Simulation summary

## La2ScPd4Ga3 in #115
r²SCAN results
reflectance trough wavelength: 400 nm
reflectance at the dip minimum: 38 %

## YMg3Ni2 in C2/m
r²SCAN results
reflectance trough wavelength: 480 nm
reflectance at the dip minimum: 54 %

## CuS2 in #166
r²SCAN results
reflectance trough wavelength: 490 nm
reflectance at the dip minimum: 14 %

## CaCu2As2 in #139
r²SCAN results
reflectance trough wavelength: 630 nm
reflectance at the dip minimum: 41 %

## Sc2Ni2In in #127
r²SCAN results
reflectance trough wavelength: 490 nm
reflectance at the dip minimum: 51 %

## Cs2Sc2Sb2S in I4/mmm
r²SCAN+rVV10 results
reflectance trough wavelength: 660 nm
reflectance at the dip minimum: 29 %

## CrFeIr2 in P4/mmm
r²SCAN results
reflectance trough wavelength: 440 nm
reflectance at the dip minimum: 62 %

## Mg3Ni4Al in #123
r²SCAN results
reflectance trough wavelength: 390 nm
reflectance at the dip minimum: 38 %